{"compound": "Co5Ni2Pt", "space_group": "Pmmn, orthorhombic", "method": "r²SCAN + SOC", "orbital moments (spins along c, Ni) [μB]": 0.025, "orbital moments (spins along c, Pt) [μB]": 0.106, "orbital moments (spins along a, Pt) [μB]": 0.108}
{"compound": "Ca2IrO4", "space_group": "Pbca, orthorhombic", "method": "r2SCAN meta-GGA", "quadrupole coupling size (Ir) [MHz]": 371, "highest NQR line (Ir) [MHz]": 197}
{"compound": "monoclinic ZrO2", "space_group": "P21/c, monoclinic", "system": "titanium at an interstitial site, under the most favorable growth conditions for the defect", "method": "r²SCAN with HSE06 band edges", "formation energy with Fermi level at valence band top (charge +1) [eV]": -1.37}
{"compound": "Ca6HfO8", "space_group": "Fm-3m", "system": "N on O's site, site 24e at 0.22 0 0, in the growth that favours it most", "method": "r²SCAN with HSE06 band edges", "formation energy with Fermi level at valence band top (charge +2) [eV]": 0.24, "formation energy with Fermi level at valence band top (charge +1) [eV]": 1.06}
{"compound": "LiB6C", "space_group": "Amm2, orthorhombic", "system": "mobile holes (h⁺)", "method": "HSE06 + SOC", "Seebeck coefficient at 300 K (doping 1e+18 per cm³) [μV/K]": 396, "Seebeck coefficient at 300 K (doping 1e+19 per cm³) [μV/K]": 207, "Seebeck coefficient at 300 K (doping 1e+20 per cm³) [μV/K]": 70, "Seebeck coefficient at 300 K (doping 1e+21 per cm³) [μV/K]": 66}
{"compound": "CdIn4As4S", "space_group": "R3m", "system": "holes", "method": "r²SCAN + SOC", "remark": "The undoped crystal's own electrons and holes change the coefficient by 10 μV/K or more up to 10¹⁸ per cm³ at 300 K, up to 10¹⁹ at 600 K and up to 10²⁰ at 900 K, and the second set's often at heavier doping and lower temperature too. Those values, of which some even have their sign reversed, hang on the gap, and on giving electrons and holes the same relaxation time. r2SCAN usually makes a gap too narrow. HSE06 gives these bands a gap of 0.39 eV", "highest power factor over relaxation time (900 K) [×10¹⁰ W/(m K² s)]": 21}
{"compound": "3R-MoS2", "space_group": "R3m", "system": "S on Mo's site", "method": "r²SCAN+rVV10 with HSE06 band edges", "transition level above valence band (-1/-2) [eV]": 1.37, "transition level below conduction band (-1/-2) [eV]": 0.05}
{"compound": "Sr2TaVO6", "space_group": "I4/m, tetragonal", "method": "r²SCAN + SOC", "orbital moments (spins along [110], V) [μB]": -0.057}